Relaxed structures from a DFT study of Mn substituting for Al at the coincidence interface of RuAl(110) with O-terminated α-quartz SiO2(0001)

They can include metastable forms and reference structures, such as a clean host or a free molecule. Learned potentials proposed many of the starting structures, and made any amorphous part.

A periodic cell (Al65MnO72Ru66Si30, net moment 2.4 μB), relaxed in r2SCAN with the first 38 atoms held:
234
Lattice="0 8.4365 0 -14.9137 0 0 -0.4803 -0.4658 24.4985" pbc="T T T"
Si -7.204 1.386 21.048
Si -12.244 1.448 21.085
Si -4.684 5.603 21.059
Si -9.737 5.685 21.062
Si -2.287 1.564 21.209
Si -14.626 5.866 21.15
O -5.94 1.934 21.897
O -3.353 5.96 21.913
O -13.342 0.714 22.037
O -10.944 1.733 22.004
O -10.786 4.905 22.041
O -5.75 5.009 22.131
O -13.321 6.007 22.081
O -8.534 6.11 22.073
O -8.107 0.61 22.187
O -1.005 1.626 22.215
O -3.445 1.168 22.319
O -0.766 5.387 22.341
Al -2.356 5.418 23.339
Al -5.171 1.172 23.378
Al -14.395 1.254 23.397
Ru -10.044 3.383 23.498
Ru -6.549 3.363 23.513
Al -11.093 0.989 23.643
Al -8.234 5.227 23.639
Al -11.251 5.661 23.627
Ru -9.485 7.542 23.556
Ru -12.856 7.611 23.581
Ru -3.693 7.573 23.608
Al -8.305 1.555 23.715
Ru -0.801 3.388 23.709
Al -14.129 5.356 23.68
Ru -6.838 7.683 23.672
Al -2.236 1.227 23.808
Ru -3.743 3.349 23.796
Al -5.337 5.646 23.759
Ru -0.823 7.485 23.801
Ru -12.723 3.238 23.884
Ru -6.243 1.714 1.103
Ru -12.247 1.819 1.054
Ru -3.241 5.906 1.109
Ru -9.246 5.956 1.141
Ru -0.344 6.008 1.146
Ru -9.262 1.724 1.183
Ru -0.248 1.699 1.197
Ru -3.342 1.762 1.181
Al -7.768 3.841 1.164
Al -4.85 3.868 1.249
Ru -12.217 5.904 1.167
Ru -6.303 5.965 1.179
Al -10.741 8.047 1.156
Al -4.76 8.051 1.2
Al -1.739 3.817 1.298
Al -13.835 3.888 1.335
Al -10.623 3.866 1.321
Al -13.648 8.057 1.257
Al -7.781 8.064 1.26
Al -1.864 8.103 1.274
Al -13.69 1.726 3.322
Al -10.759 1.741 3.316
Al -7.737 1.714 3.291
Al -4.817 1.742 3.305
Al -1.792 1.724 3.296
Ru -12.232 3.841 3.336
Ru -3.293 3.833 3.311
Ru -6.298 3.854 3.297
Al -10.724 5.935 3.318
Al -4.756 5.944 3.272
Al -13.728 5.952 3.317
Al -7.79 5.967 3.308
Al -1.801 5.954 3.311
Ru -12.204 8.049 3.305
Ru -9.27 8.064 3.312
Ru -6.263 8.05 3.319
Ru -3.307 8.064 3.306
Ru -0.292 8.056 3.3
Ru -9.215 3.824 3.354
Ru -0.309 3.837 3.381
Ru -6.271 1.73 5.43
Ru -3.295 1.736 5.391
Ru -0.286 1.731 5.422
Al -10.776 3.831 5.429
Al -7.718 3.842 5.44
Al -4.793 3.849 5.39
Al -1.825 3.84 5.436
Ru -0.311 5.945 5.435
Ru -6.265 5.962 5.401
Ru -3.28 5.958 5.404
Al -13.749 8.044 5.398
Al -10.706 8.055 5.427
Al -7.794 8.062 5.42
Al -4.762 8.066 5.416
Al -1.782 8.068 5.38
Ru -12.239 1.696 5.466
Ru -9.247 1.747 5.455
Al -13.677 3.84 5.459
Ru -9.251 5.926 5.462
Ru -12.227 5.959 5.465
Al -10.782 1.716 7.526
Al -7.743 1.705 7.536
Al -4.738 1.744 7.527
Al -1.808 1.753 7.452
Ru -0.304 3.837 7.512
Ru -3.348 3.86 7.509
Al -13.758 5.908 7.523
Al -10.747 5.929 7.538
Al -7.735 5.98 7.487
Al -4.758 5.977 7.462
Ru -6.271 8.082 7.504
Ru -3.215 8.071 7.489
Al -13.727 1.754 7.565
Ru -9.215 3.824 7.596
Ru -6.285 3.836 7.602
Al -1.799 5.957 7.562
Ru -12.272 8.034 7.556
Ru -0.275 8.061 7.575
Ru -12.158 3.816 7.701
Ru -9.307 8.059 7.695
Al -4.702 8.198 9.424
Al -1.852 3.967 9.452
Ru -9.311 1.649 9.608
Al -13.928 3.816 9.624
Ru -9.204 6.007 9.599
Ru -6.226 5.964 9.587
Ru -0.404 1.713 9.671
Ru -6.221 1.786 9.704
Al -4.733 3.835 9.699
Ru -7.827 3.876 9.697
Ru -12.312 5.833 9.676
Ru -13.637 8.03 9.681
Al -1.789 7.997 9.671
Mn -7.542 8.069 9.733
Ru -3.13 1.784 9.758
Ru -10.414 3.857 9.847
Ru -0.296 5.948 9.791
Ru -3.4 6.021 9.761
Ru -11.025 8.041 9.751
Ru -12.278 1.775 9.858
Al -7.81 1.804 11.527
Ru -12.222 3.596 11.505
Ru -9.3 7.905 11.458
Al -10.814 5.906 11.644
Al -4.898 6.729 11.599
Al -4.665 1.574 11.704
Al -1.48 2.596 11.73
Al -1.97 5.666 11.726
Al -7.61 5.974 11.747
Al -14.076 1.101 11.777
Al -13.604 6.28 11.933
Al -10.489 1.834 11.976
O -4.662 -0.03 12.645
O -2.265 3.99 12.656
O -7.655 4.582 12.79
O -14.474 8.018 12.804
O -8.912 2.385 12.897
O -13.551 4.635 12.865
O -11.98 6.639 12.946
O -6.287 6.688 12.891
O -14.932 2.372 12.966
O -10.47 0.386 13.072
O -4.542 2.666 13.061
O -1.809 6.648 13.144
Si -3.476 3.616 13.75
Si -8.404 3.65 13.809
Si -0.822 7.674 13.839
Si -5.718 7.908 13.809
Si -14.082 3.48 13.874
Si -11.257 7.716 13.945
O -1.679 0.529 14.347
O -6.806 0.556 14.296
O -4.184 4.955 14.317
O -9.647 4.4 14.544
O -12.935 2.667 14.713
O -12.364 0.081 14.806
O -14.99 4.307 14.925
O -10.231 6.946 14.941
O -2.732 2.873 14.977
O -7.427 3.032 14.953
O -15.043 6.997 15.136
O -4.969 7.315 15.107
Si -12.352 1.462 15.646
Si -2.116 1.512 15.563
Si -7.079 1.58 15.556
Si -9.677 5.599 15.644
Si -4.48 5.859 15.629
Si -14.664 5.607 15.838
O -10.842 1.76 16.152
O -13.096 5.663 16.213
O -8.178 5.83 16.212
O -5.727 1.689 16.42
O -0.8 1.886 16.406
O -3.1 6.04 16.44
O -8.312 1.047 16.457
O -3.205 0.863 16.567
O -5.629 5.226 16.582
O -10.629 5.163 16.873
O -13.264 1.212 16.951
Si -9.71 1.321 17.238
O -0.607 5.44 17.185
Si -7.066 5.412 17.321
Si -4.564 1.142 17.396
Si -12.107 5.42 17.466
Si -14.734 1.386 17.574
Si -2.144 5.545 17.637
O -10.117 -0.045 18.015
O -4.997 -0.248 18.076
O -7.469 4.041 18.084
O -2.602 4.086 18.123
O -0.371 -0.004 18.18
O -9.564 2.516 18.315
O -12.609 4.118 18.279
O -6.996 6.58 18.437
O -12.096 6.705 18.446
O -4.344 2.219 18.585
O -14.671 2.494 18.745
O -2.197 6.61 18.851
Si -8.568 3.481 19.149
Si -6.03 7.63 19.185
Si -11.095 7.766 19.153
Si -3.542 3.439 19.253
Si -13.641 3.559 19.386
Si -1.23 7.784 19.381
O -6.892 0.395 19.813
O -11.96 0.531 19.789
O -4.533 4.555 19.836
O -9.346 4.718 19.822
O -14.523 4.76 19.999
O -2.176 0.451 20.068
O -10.297 7.033 20.348
O -7.915 2.658 20.362
O -5.216 6.969 20.397
O -2.616 2.959 20.497
O -15.123 7.244 20.503
O -12.827 2.868 20.583

A periodic cell (Al65MnO72Ru66Si30, net moment 0.2 μB), relaxed in r2SCAN with the first 38 atoms held:
234
Lattice="0 8.4365 0 -14.9137 0 0 -0.4803 -0.4658 24.4985" pbc="T T T"
Si -7.204 1.386 21.048
Si -12.244 1.448 21.085
Si -4.684 5.603 21.059
Si -9.737 5.685 21.062
Si -2.287 1.564 21.209
Si -14.626 5.866 21.15
O -5.94 1.934 21.897
O -3.353 5.96 21.913
O -13.342 0.714 22.037
O -10.944 1.733 22.004
O -10.786 4.905 22.041
O -5.75 5.009 22.131
O -13.321 6.007 22.081
O -8.534 6.11 22.073
O -8.107 0.61 22.187
O -1.005 1.626 22.215
O -3.445 1.168 22.319
O -0.766 5.387 22.341
Al -2.356 5.418 23.339
Al -5.171 1.172 23.378
Al -14.395 1.254 23.397
Ru -10.044 3.383 23.498
Ru -6.549 3.363 23.513
Al -11.093 0.989 23.643
Al -8.234 5.227 23.639
Al -11.251 5.661 23.627
Ru -9.485 7.542 23.556
Ru -12.856 7.611 23.581
Ru -3.693 7.573 23.608
Al -8.305 1.555 23.715
Ru -0.801 3.388 23.709
Al -14.129 5.356 23.68
Ru -6.838 7.683 23.672
Al -2.236 1.227 23.808
Ru -3.743 3.349 23.796
Al -5.337 5.646 23.759
Ru -0.823 7.485 23.801
Ru -12.723 3.238 23.884
Ru -6.243 1.716 1.103
Ru -12.248 1.819 1.054
Ru -3.243 5.912 1.112
Ru -9.246 5.958 1.14
Ru -0.346 6.009 1.144
Ru -9.262 1.725 1.183
Ru -0.249 1.7 1.196
Ru -3.341 1.76 1.184
Al -7.768 3.842 1.166
Al -4.846 3.869 1.247
Ru -12.218 5.905 1.167
Ru -6.303 5.966 1.179
Al -10.741 8.048 1.156
Al -4.761 8.054 1.201
Al -1.744 3.819 1.296
Al -13.836 3.889 1.334
Al -10.623 3.867 1.319
Al -13.649 8.059 1.256
Al -7.781 8.066 1.259
Al -1.866 8.105 1.277
Al -13.692 1.729 3.322
Al -10.758 1.74 3.315
Al -7.738 1.717 3.29
Al -4.817 1.744 3.307
Al -1.793 1.726 3.299
Ru -12.232 3.842 3.334
Ru -3.294 3.835 3.314
Ru -6.294 3.856 3.296
Al -10.725 5.939 3.318
Al -4.755 5.944 3.273
Al -13.727 5.953 3.318
Al -7.793 5.965 3.309
Al -1.804 5.956 3.313
Ru -12.208 8.051 3.304
Ru -9.269 8.065 3.308
Ru -6.263 8.051 3.321
Ru -3.311 8.066 3.31
Ru -0.293 8.057 3.299
Ru -9.219 3.825 3.351
Ru -0.31 3.84 3.379
Ru -6.271 1.727 5.434
Ru -3.299 1.732 5.4
Ru -0.287 1.736 5.421
Al -10.781 3.833 5.425
Al -7.716 3.844 5.431
Al -1.828 3.843 5.436
Al -4.79 3.852 5.391
Ru -0.313 5.948 5.432
Ru -6.263 5.968 5.401
Ru -3.282 5.969 5.414
Al -13.755 8.048 5.397
Al -10.707 8.058 5.417
Al -7.796 8.063 5.413
Al -4.768 8.067 5.428
Al -1.778 8.072 5.378
Ru -12.241 1.698 5.467
Ru -9.25 1.75 5.455
Al -13.677 3.844 5.455
Ru -9.255 5.925 5.464
Ru -12.226 5.964 5.469
Al -10.783 1.72 7.535
Al -7.748 1.71 7.529
Al -4.743 1.75 7.539
Al -1.802 1.76 7.45
Ru -0.298 3.841 7.508
Ru -3.343 3.865 7.513
Al -13.763 5.916 7.518
Al -7.731 5.987 7.48
Al -4.761 5.977 7.475
Ru -12.278 8.039 7.55
Ru -6.261 8.09 7.527
Ru -3.228 8.078 7.52
Al -13.73 1.756 7.567
Ru -9.217 3.829 7.581
Ru -6.29 3.838 7.587
Al -10.745 5.934 7.557
Al -1.795 5.959 7.558
Ru -0.288 8.065 7.584
Ru -12.158 3.822 7.7
Ru -9.321 8.06 7.651
Al -1.825 3.966 9.45
Mn -4.709 8.182 9.487
Ru -9.296 1.656 9.614
Al -13.932 3.819 9.627
Ru -6.229 5.946 9.582
Ru -9.165 6.03 9.622
Ru -0.404 1.712 9.678
Ru -6.226 1.811 9.704
Ru -3.143 1.805 9.727
Ru -7.838 3.883 9.679
Al -4.749 3.853 9.691
Ru -12.33 5.839 9.679
Ru -3.37 5.997 9.739
Ru -13.624 8.039 9.676
Ru -11.008 8.05 9.732
Al -1.815 8.01 9.694
Al -7.534 8.094 9.691
Ru -10.405 3.878 9.831
Ru -0.289 5.966 9.79
Ru -12.28 1.785 9.866
Al -7.803 1.855 11.527
Ru -12.215 3.607 11.498
Ru -9.283 7.891 11.478
Al -10.825 5.927 11.632
Al -4.888 6.737 11.573
Al -4.663 1.567 11.689
Al -1.462 2.6 11.727
Al -1.959 5.661 11.721
Al -14.076 1.099 11.779
Al -7.59 5.948 11.753
Al -13.609 6.287 11.938
Al -10.485 1.829 11.969
O -4.644 -0.027 12.644
O -2.253 3.987 12.656
O -7.625 4.576 12.819
O -14.474 8.012 12.803
O -8.914 2.4 12.897
O -13.543 4.639 12.866
O -11.98 6.652 12.943
O -6.286 6.705 12.87
O -14.919 2.372 12.972
O -4.526 2.663 13.044
O -10.455 0.391 13.076
O -1.811 6.646 13.14
Si -3.469 3.613 13.744
Si -8.404 3.652 13.824
Si -0.825 7.672 13.838
Si -5.709 7.911 13.8
Si -14.072 3.484 13.877
Si -11.254 7.725 13.943
O -1.679 0.528 14.343
O -6.799 0.558 14.293
O -4.183 4.948 14.312
O -9.649 4.409 14.545
O -12.923 2.678 14.719
O -12.364 0.091 14.798
O -14.986 4.308 14.924
O -10.233 6.952 14.944
O -2.73 2.871 14.975
O -7.441 3.024 14.973
O -15.046 6.997 15.136
O -4.969 7.309 15.098
Si -12.346 1.467 15.647
Si -2.113 1.51 15.561
Si -7.078 1.57 15.561
Si -9.678 5.606 15.647
Si -4.48 5.854 15.623
Si -14.664 5.608 15.838
O -10.834 1.756 16.153
O -13.096 5.668 16.215
O -8.179 5.834 16.214
O -5.724 1.685 16.422
O -0.795 1.883 16.402
O -3.102 6.038 16.437
O -8.307 1.027 16.462
O -3.201 0.861 16.567
O -5.631 5.224 16.576
O -10.631 5.167 16.875
O -13.259 1.214 16.95
Si -9.705 1.314 17.24
O -0.608 5.44 17.184
Si -7.065 5.412 17.32
Si -4.56 1.14 17.397
Si -12.108 5.421 17.468
Si -14.73 1.386 17.572
Si -2.146 5.546 17.635
O -10.118 -0.05 18.017
O -4.993 -0.25 18.077
O -7.468 4.043 18.085
O -2.602 4.087 18.124
O -0.368 -0.004 18.179
O -9.557 2.511 18.314
O -12.61 4.118 18.278
O -6.993 6.58 18.436
O -12.1 6.704 18.451
O -4.341 2.218 18.585
O -14.671 2.494 18.743
O -2.198 6.613 18.848
Si -8.566 3.481 19.149
Si -6.028 7.63 19.186
Si -11.096 7.765 19.155
Si -3.542 3.439 19.253
Si -13.642 3.559 19.386
Si -1.229 7.785 19.379
O -6.891 0.395 19.812
O -11.96 0.531 19.789
O -4.533 4.555 19.836
O -9.347 4.717 19.821
O -14.524 4.759 19.999
O -2.175 0.452 20.067
O -7.913 2.659 20.363
O -10.297 7.033 20.35
O -5.216 6.97 20.398
O -2.615 2.959 20.497
O -15.124 7.243 20.502
O -12.828 2.867 20.582

A periodic cell (Al65MnO72Ru66Si30, net moment 2.9 μB), relaxed in r2SCAN with the first 38 atoms held:
234
Lattice="0 8.4365 0 -14.9137 0 0 -0.4803 -0.4658 24.4985" pbc="T T T"
Si -7.204 1.386 21.048
Si -12.244 1.448 21.085
Si -4.684 5.603 21.059
Si -9.737 5.685 21.062
Si -2.287 1.564 21.209
Si -14.626 5.866 21.15
O -5.94 1.934 21.897
O -3.353 5.96 21.913
O -13.342 0.714 22.037
O -10.944 1.733 22.004
O -10.786 4.905 22.041
O -5.75 5.009 22.131
O -13.321 6.007 22.081
O -8.534 6.11 22.073
O -8.107 0.61 22.187
O -1.005 1.626 22.215
O -3.445 1.168 22.319
O -0.766 5.387 22.341
Al -2.356 5.418 23.339
Al -5.171 1.172 23.378
Al -14.395 1.254 23.397
Ru -10.044 3.383 23.498
Ru -6.549 3.363 23.513
Al -11.093 0.989 23.643
Al -8.234 5.227 23.639
Al -11.251 5.661 23.627
Ru -9.485 7.542 23.556
Ru -12.856 7.611 23.581
Ru -3.693 7.573 23.608
Al -8.305 1.555 23.715
Ru -0.801 3.388 23.709
Al -14.129 5.356 23.68
Ru -6.838 7.683 23.672
Al -2.236 1.227 23.808
Ru -3.743 3.349 23.796
Al -5.337 5.646 23.759
Ru -0.823 7.485 23.801
Ru -12.723 3.238 23.884
Ru -6.241 1.715 1.101
Ru -12.248 1.821 1.053
Ru -3.241 5.908 1.11
Ru -9.246 5.957 1.141
Ru -0.345 6.009 1.146
Ru -9.262 1.725 1.182
Ru -0.249 1.701 1.198
Ru -3.341 1.763 1.183
Al -7.768 3.842 1.163
Al -4.847 3.869 1.247
Ru -12.218 5.905 1.167
Ru -6.303 5.966 1.179
Al -10.742 8.048 1.156
Al -4.758 8.052 1.202
Al -1.74 3.818 1.298
Al -13.836 3.889 1.336
Al -10.623 3.867 1.319
Al -13.65 8.059 1.257
Al -7.781 8.066 1.258
Al -1.865 8.105 1.277
Al -13.693 1.728 3.325
Al -10.758 1.741 3.314
Al -7.737 1.716 3.287
Al -4.814 1.743 3.308
Al -1.792 1.725 3.302
Ru -12.231 3.842 3.336
Ru -3.292 3.834 3.31
Ru -6.297 3.856 3.292
Al -10.725 5.939 3.318
Al -4.754 5.946 3.273
Al -13.726 5.954 3.321
Al -7.791 5.968 3.309
Al -1.804 5.957 3.312
Ru -12.208 8.052 3.304
Ru -9.268 8.065 3.306
Ru -6.262 8.052 3.319
Ru -3.307 8.066 3.314
Ru -0.293 8.056 3.305
Ru -9.216 3.825 3.35
Ru -0.309 3.839 3.381
Ru -6.273 1.736 5.426
Ru -3.294 1.745 5.405
Ru -0.286 1.741 5.432
Al -10.777 3.833 5.429
Al -7.715 3.846 5.435
Al -1.828 3.839 5.438
Al -4.794 3.85 5.381
Ru -0.316 5.94 5.439
Ru -6.261 5.961 5.397
Ru -3.277 5.954 5.413
Al -13.754 8.047 5.395
Al -10.705 8.058 5.412
Al -7.791 8.063 5.411
Al -4.767 8.069 5.426
Al -1.782 8.072 5.388
Ru -12.239 1.699 5.467
Ru -9.249 1.752 5.452
Al -13.67 3.844 5.456
Ru -9.254 5.925 5.462
Ru -12.224 5.963 5.472
Al -10.782 1.721 7.533
Al -7.744 1.714 7.531
Al -4.749 1.743 7.525
Al -1.8 1.748 7.476
Ru -0.315 3.845 7.519
Ru -3.33 3.864 7.542
Al -13.759 5.912 7.517
Al -7.73 5.983 7.482
Al -4.762 5.987 7.465
Ru -12.273 8.035 7.545
Ru -6.284 8.085 7.501
Ru -3.218 8.077 7.496
Al -13.723 1.759 7.562
Ru -9.211 3.829 7.583
Ru -6.273 3.84 7.589
Al -10.741 5.929 7.56
Al -1.802 5.964 7.574
Ru -9.326 8.06 7.642
Ru -0.268 8.061 7.583
Ru -12.162 3.821 7.708
Al -4.73 8.198 9.42
Mn -1.841 3.948 9.519
Ru -9.302 1.656 9.609
Al -13.959 3.814 9.644
Ru -9.162 6.026 9.617
Ru -6.221 5.955 9.597
Ru -0.373 1.692 9.66
Ru -6.22 1.8 9.713
Ru -3.162 1.781 9.732
Ru -7.826 3.887 9.681
Al -4.726 3.852 9.709
Ru -12.336 5.829 9.683
Ru -3.392 6.05 9.746
Ru -13.605 8.035 9.678
Ru -11.003 8.042 9.725
Al -1.795 8.03 9.681
Al -7.562 8.097 9.663
Ru -10.394 3.873 9.838
Ru -0.297 5.978 9.77
Ru -12.277 1.78 9.871
Al -7.805 1.864 11.521
Ru -12.216 3.624 11.491
Ru -9.279 7.895 11.474
Al -10.815 5.929 11.631
Al -4.883 6.738 11.599
Al -4.667 1.571 11.703
Al -1.475 2.601 11.694
Al -1.975 5.649 11.71
Al -14.086 1.101 11.777
Al -7.594 5.949 11.755
Al -13.599 6.303 11.943
Al -10.488 1.83 11.964
O -4.651 -0.029 12.651
O -2.263 3.982 12.653
O -7.621 4.575 12.82
O -14.472 8.002 12.796
O -8.918 2.404 12.892
O -13.562 4.65 12.858
O -11.974 6.653 12.943
O -6.288 6.703 12.879
O -14.921 2.37 12.963
O -10.452 0.394 13.075
O -4.546 2.667 13.057
O -1.804 6.633 13.13
Si -3.474 3.61 13.746
Si -8.406 3.654 13.822
Si -0.826 7.662 13.833
Si -5.716 7.912 13.81
Si -14.08 3.485 13.868
Si -11.25 7.729 13.944
O -1.679 0.517 14.341
O -6.804 0.558 14.3
O -4.18 4.95 14.316
O -9.65 4.416 14.541
O -12.921 2.683 14.704
O -12.364 0.097 14.793
O -14.989 4.301 14.925
O -10.233 6.958 14.948
O -2.732 2.863 14.972
O -7.448 3.024 14.974
O -15.044 6.99 15.13
O -4.973 7.309 15.105
Si -12.347 1.474 15.639
Si -2.116 1.502 15.557
Si -7.082 1.573 15.565
Si -9.678 5.609 15.646
Si -4.481 5.853 15.627
Si -14.663 5.602 15.836
O -10.836 1.761 16.149
O -13.096 5.663 16.213
O -8.178 5.836 16.214
O -5.727 1.688 16.424
O -0.8 1.877 16.4
O -3.102 6.039 16.439
O -8.309 1.03 16.468
O -3.205 0.856 16.563
O -5.631 5.221 16.58
O -13.26 1.223 16.942
O -10.629 5.169 16.875
Si -9.71 1.317 17.24
O -0.607 5.439 17.183
Si -7.066 5.411 17.321
Si -4.561 1.14 17.396
Si -12.108 5.421 17.467
Si -14.73 1.388 17.569
Si -2.145 5.547 17.636
O -10.124 -0.049 18.014
O -4.995 -0.25 18.077
O -7.472 4.041 18.083
O -2.6 4.088 18.126
O -0.361 -0.003 18.18
O -9.564 2.512 18.317
O -12.607 4.117 18.279
O -6.993 6.578 18.438
O -12.103 6.704 18.45
O -4.338 2.218 18.584
O -14.671 2.497 18.738
O -2.194 6.615 18.847
Si -8.569 3.48 19.149
Si -6.029 7.629 19.186
Si -11.099 7.764 19.154
Si -3.541 3.439 19.253
Si -13.642 3.559 19.385
Si -1.226 7.787 19.379
O -6.892 0.394 19.813
O -11.962 0.531 19.789
O -4.533 4.554 19.836
O -9.347 4.717 19.822
O -14.523 4.76 19.998
O -2.172 0.454 20.065
O -10.298 7.032 20.348
O -7.913 2.658 20.362
O -5.215 6.97 20.398
O -2.616 2.96 20.499
O -15.123 7.244 20.504
O -12.83 2.866 20.582

A periodic cell (Al65MnO72Ru66Si30, net moment 3.9 μB), relaxed in r2SCAN with the first 38 atoms held:
234
Lattice="0 8.4365 0 -14.9137 0 0 -0.4803 -0.4658 24.4985" pbc="T T T"
Si -7.204 1.386 21.048
Si -12.244 1.448 21.085
Si -4.684 5.603 21.059
Si -9.737 5.685 21.062
Si -2.287 1.564 21.209
Si -14.626 5.866 21.15
O -5.94 1.934 21.897
O -3.353 5.96 21.913
O -13.342 0.714 22.037
O -10.944 1.733 22.004
O -10.786 4.905 22.041
O -5.75 5.009 22.131
O -13.321 6.007 22.081
O -8.534 6.11 22.073
O -8.107 0.61 22.187
O -1.005 1.626 22.215
O -3.445 1.168 22.319
O -0.766 5.387 22.341
Al -2.356 5.418 23.339
Al -5.171 1.172 23.378
Al -14.395 1.254 23.397
Ru -10.044 3.383 23.498
Ru -6.549 3.363 23.513
Al -11.093 0.989 23.643
Al -8.234 5.227 23.639
Al -11.251 5.661 23.627
Ru -9.485 7.542 23.556
Ru -12.856 7.611 23.581
Ru -3.693 7.573 23.608
Al -8.305 1.555 23.715
Ru -0.801 3.388 23.709
Al -14.129 5.356 23.68
Ru -6.838 7.683 23.672
Al -2.236 1.227 23.808
Ru -3.743 3.349 23.796
Al -5.337 5.646 23.759
Ru -0.823 7.485 23.801
Ru -12.723 3.238 23.884
Ru -6.242 1.715 1.102
Ru -12.247 1.82 1.054
Ru -3.241 5.907 1.11
Ru -9.247 5.957 1.141
Ru -0.345 6.009 1.146
Ru -9.262 1.724 1.183
Ru -0.248 1.699 1.197
Ru -3.342 1.762 1.182
Al -7.769 3.842 1.165
Al -4.849 3.868 1.247
Ru -12.218 5.904 1.168
Ru -6.304 5.964 1.18
Al -10.741 8.048 1.156
Al -4.76 8.051 1.199
Al -1.739 3.818 1.296
Al -13.836 3.889 1.335
Al -10.624 3.866 1.319
Al -13.649 8.057 1.257
Al -7.781 8.065 1.259
Al -1.866 8.104 1.275
Al -13.69 1.726 3.324
Al -10.76 1.739 3.317
Al -7.737 1.715 3.29
Al -4.818 1.742 3.306
Al -1.794 1.723 3.297
Ru -12.231 3.842 3.337
Ru -3.293 3.833 3.309
Ru -6.297 3.854 3.293
Al -10.724 5.937 3.322
Al -4.754 5.943 3.271
Al -13.729 5.952 3.321
Al -7.793 5.965 3.31
Al -1.801 5.955 3.314
Ru -12.207 8.048 3.304
Ru -6.262 8.049 3.319
Ru -9.268 8.065 3.309
Ru -3.31 8.064 3.309
Ru -0.293 8.056 3.299
Ru -9.219 3.824 3.351
Ru -0.31 3.837 3.381
Ru -6.272 1.732 5.429
Ru -3.297 1.732 5.393
Ru -0.288 1.73 5.421
Al -10.777 3.829 5.43
Al -7.718 3.841 5.434
Al -4.79 3.846 5.386
Al -1.829 3.839 5.434
Ru -0.31 5.945 5.441
Ru -6.262 5.956 5.394
Ru -3.28 5.958 5.406
Al -13.753 8.045 5.392
Al -10.706 8.053 5.416
Al -7.788 8.059 5.415
Al -4.771 8.064 5.427
Al -1.782 8.066 5.382
Ru -12.238 1.695 5.472
Ru -9.249 1.747 5.455
Al -13.68 3.838 5.456
Ru -9.256 5.92 5.466
Ru -12.227 5.959 5.475
Al -10.775 1.717 7.538
Al -7.742 1.701 7.533
Al -4.744 1.737 7.535
Al -1.809 1.748 7.453
Ru -0.309 3.835 7.508
Ru -3.352 3.856 7.51
Al -13.753 5.905 7.538
Al -7.723 5.977 7.481
Al -4.759 5.977 7.463
Ru -12.277 8.039 7.548
Ru -6.276 8.078 7.509
Ru -3.213 8.067 7.494
Al -13.737 1.752 7.565
Ru -9.213 3.827 7.591
Ru -6.288 3.831 7.59
Al -10.743 5.927 7.565
Al -1.799 5.953 7.567
Ru -9.323 8.048 7.645
Ru -0.269 8.054 7.578
Ru -12.166 3.819 7.695
Al -4.705 8.192 9.428
Al -1.853 3.961 9.453
Ru -9.283 1.632 9.618
Al -13.939 3.805 9.612
Ru -6.21 5.946 9.596
Ru -9.157 6.015 9.623
Ru -0.407 1.7 9.674
Ru -6.224 1.779 9.723
Al -4.744 3.824 9.692
Ru -7.832 3.874 9.689
Ru -12.289 5.795 9.722
Ru -13.616 7.999 9.683
Ru -11.01 8.025 9.723
Al -1.787 7.991 9.675
Al -7.563 8.074 9.675
Ru -12.29 1.764 9.847
Ru -3.13 1.777 9.758
Ru -10.435 3.842 9.816
Ru -0.284 5.945 9.793
Ru -3.394 6.016 9.764
Al -7.799 1.803 11.54
Ru -12.264 3.57 11.499
Ru -9.324 7.887 11.461
Al -4.88 6.725 11.608
Al -4.665 1.571 11.708
Al -1.475 2.594 11.731
Mn -10.703 5.707 11.737
Al -1.963 5.66 11.727
Al -7.589 5.958 11.745
Al -14.086 1.089 11.769
Al -10.481 1.842 11.95
Al -13.557 6.315 11.97
O -4.648 -0.032 12.653
O -2.261 3.987 12.659
O -7.633 4.576 12.804
O -14.48 8.022 12.81
O -8.911 2.387 12.899
O -13.549 4.637 12.856
O -6.289 6.702 12.883
O -10.48 0.391 13.043
O -14.925 2.374 12.967
O -12.013 6.659 12.977
O -4.536 2.663 13.066
O -1.81 6.647 13.143
Si -3.473 3.617 13.752
Si -8.402 3.65 13.815
Si -0.83 7.678 13.841
Si -5.715 7.913 13.81
Si -14.08 3.487 13.873
Si -11.265 7.73 13.935
O -1.688 0.533 14.344
O -6.802 0.565 14.295
O -4.184 4.958 14.313
O -9.65 4.42 14.524
O -12.929 2.687 14.718
O -12.352 0.107 14.81
O -14.992 4.317 14.917
O -10.221 6.965 14.925
O -2.731 2.88 14.985
O -7.442 3.032 14.97
O -15.053 7.006 15.142
O -4.977 7.314 15.109
Si -2.117 1.515 15.564
Si -7.08 1.579 15.563
Si -9.679 5.615 15.631
Si -4.484 5.857 15.628
Si -12.345 1.483 15.651
Si -14.669 5.613 15.836
O -10.835 1.78 16.158
O -13.102 5.671 16.213
O -8.18 5.833 16.206
O -5.728 1.691 16.424
O -0.796 1.883 16.403
O -3.105 6.04 16.441
O -8.311 1.038 16.462
O -3.205 0.865 16.569
O -5.633 5.222 16.578
O -10.634 5.174 16.857
O -13.258 1.227 16.954
Si -9.709 1.322 17.242
O -0.611 5.438 17.183
Si -7.069 5.413 17.317
Si -4.563 1.142 17.399
Si -12.109 5.423 17.462
Si -14.731 1.39 17.574
Si -2.147 5.546 17.636
O -10.124 -0.046 18.011
O -4.997 -0.249 18.076
O -7.473 4.043 18.081
O -2.604 4.087 18.125
O -0.365 -0.001 18.181
O -9.56 2.511 18.323
O -12.607 4.119 18.273
O -6.998 6.581 18.433
O -12.098 6.703 18.448
O -4.344 2.218 18.589
O -14.673 2.499 18.744
O -2.196 6.614 18.848
Si -8.566 3.482 19.151
Si -6.032 7.629 19.185
Si -11.096 7.765 19.153
Si -3.542 3.439 19.255
Si -13.639 3.561 19.383
Si -1.228 7.787 19.38
O -6.894 0.395 19.812
O -11.961 0.529 19.79
O -4.534 4.555 19.836
O -9.346 4.718 19.822
O -14.52 4.762 19.997
O -2.174 0.453 20.066
O -10.296 7.033 20.347
O -7.909 2.662 20.364
O -5.219 6.968 20.396
O -2.616 2.96 20.499
O -15.124 7.244 20.504
O -12.826 2.867 20.579
